{"formula": "α-cristobalite SiO2(101) surface with 4.9 single silanol groups/nm²", "case": "reaction O-InMe2* + N2O → O-InMe(OMe)* + N2 (oxidant's insertion; following O-H* + InMe3 → O-InMe2* + CH4; the grafted In is bonded to one O and one OH of the surface), simulation box cross-sectional area: 1.63 nm2", "xc": "transition-state theory on RPBE//r2SCAN+rVV10", "remark": "not checked against measurements", "log10(r/s⁻¹) per free site from the gas at 1 Torr and 100 °C": -25.9, "log10(r/s⁻¹) per free site from the gas at 1 Torr and 200 °C": -19.8, "log10(r/s⁻¹) per free site from the gas at 1 Torr and 300 °C": -15.8, "log10(r/s⁻¹) per free site from the gas at 1 Torr and 400 °C": -12.9}